According to rev-vdW-DF2, CHOH/Mo(321) has a q<sub>ads</sub> (Bader) of -0.78 e, a change in work function due to adsorption of one adsorbate per 1.11 nm² of 0.01 eV and a highest harmonic wavenumber of the adsorbate of 3187 cm^-1. At the r²SCAN+rVV10 level, MeCHO adsorbed on amorphous SiO2 with 4.1 Si-CH3 per nm² (adsorbed without dissociation, 0.69/nm²) (remark: one small patch, and a learned potential made the glass; at best metastable, as a reacted form is lower in r2SCAN+rVV10) shows an adsorbate net charge from Bader analysis of 0.00 e and a change in vacuum level on adsorption of 0.13 eV. At the rev-vdW-DF2 level, NH<sub>2</sub>NH on NH-precovered Ru(0001) (5.9 NH/nm²) (simulation cell of 1.02 nm² in the surface plane) shows a q<sub>ads</sub> (Bader) of -0.31 e, a Δφ on adsorption of -0.59 eV and a highest harmonic wavenumber of the adsorbate of 3356 cm^-1. According to rev-vdW-DF2, Rh(cyclo[CH2CHCHCHCHCH])(EtCp) adsorbed on Rh(211) (remark: a bond is so stretched that an adsorbate may be little more than its pieces; some starts fell apart, so it may be short-lived) has a q<sub>ads</sub> (Bader) of -0.24 e, a change in work function due to adsorption of one adsorbate per 1.78 nm² of -1.01 eV and a highest harmonic wavenumber of the adsorbate of 3103 cm^-1.